Calculated properties

We ran r2SCAN on the titanium vanadium nitride Ti2V2N3 in #12 and found that its magnetisation is 0.10 T and its spin polarisation at Fermi level is -21 %. When intermetallic Ti4NbFe in #12 is calculated with r2SCAN, the magnetisation is 0.086 T and the spin polarisation at Fermi level is 15 %. We ran r2SCAN on the plutonium vanadium oxide PuVO5 in #15 and found that its magnetisation is 0.31 T. When the calcium rhodium antimonide Ca5Rh2Sb in #140 is calculated with r2SCAN, the magnetisation is 0.026 T and the spin polarisation at Fermi level is 15 %. We ran r2SCAN on the calcium protactinium fluoride CaPaF6 in #225 and found that its magnetisation is 0.066 T. When the barium gallium silicide Ba4GaSi3 in #25 is calculated with r2SCAN, the magnetisation is 0.019 T and the spin polarisation at Fermi level is -28 %. When K3Na2CuF9 in P21/m is calculated with r2SCAN, the magnetisation is 0.010 T and the spin polarisation at Fermi level is -17 %. When the thallium copper manganese chloride Tl2CuMnCl6 in #87 is calculated with r²SCAN+U, the magnetisation is 0.19 T.